Calculated properties

formula, method, interlayer distance at the interface [Å]
In(101) on top of Ca-terminated CaSnO3(010), r2SCAN+rVV10, 2.64